Calculations on the transition state of the gas-phase silylation ZnCl2 + Si2Cl6 → Zn(SiCl3)Cl + SiCl4 (singlet path) with ωB97X-D3(BJ) yield a Zn-Si MBO (additional reactant–reactant bond) of 0.21 and a Hirshfeld fragment charge (first reactant) of 0.02 e.